First-principles data

orthorhombic MnFeP$_{2}$ (space group Pmc2$_{1}$, no. 26); AM05; density of states within about 0.4 eV of the Fermi level 0.746 states/eV per atom; spin polarisation near the Fermi level -21.83 %; largest spin moment on one atom 0.580 μB
trigonal VTaNb$_{2}$N$_{4}$ (space group P3m1, no. 156), P3m1 order with 14% unlike pairs; r²SCAN; density of states within about 0.4 eV of the Fermi level 0.143 states/eV per atom; energy relative to the P3m1 order with 9% unlike pairs 0.383 meV/atom
monoclinic MoV$_{3}$Se$_{8}$ (space group C2/m, no. 12); LDA; density of states within about 0.4 eV of the Fermi level 0.678 states/eV per atom; spin polarisation near the Fermi level 8.52 %; largest spin moment on one atom 1.024 μB
trigonal RuCu$_{9}$Al$_{2}$ (space group P$\bar{3}$m1, no. 164); r²SCAN; density of states within about 0.4 eV of the Fermi level 0.455 states/eV per atom
orthorhombic LiFe$_{2}$ZnAs$_{2}$ (space group Pmma, no. 51), +2% biaxial strain in the (001) plane, other dimensions held; LDA; density of states within about 0.4 eV of the Fermi level 0.570 states/eV per atom
orthorhombic HfNb$_{3}$N$_{4}$ (space group Pmm2, no. 25); r²SCAN; density of states within about 0.4 eV of the Fermi level 0.308 states/eV per atom; energy relative to the Imm2 order 1.076 meV/atom
hexagonal Mo$_{2}$Cr$_{2}$CN$_{3}$ (space group P$\bar{6}$m2, no. 187), P-6m2 order with 15% unlike pairs; r²SCAN; density of states within about 0.4 eV of the Fermi level 0.493 states/eV per atom
monoclinic NbW$_{3}$S$_{2}$Se$_{6}$ (space group Cm, no. 8); optB86b-vdW (remark: doubtful: the average over energy may be far from the value at the Fermi level itself, and can even change the other way); density of states within about 0.4 eV of the Fermi level 0.271 states/eV per atom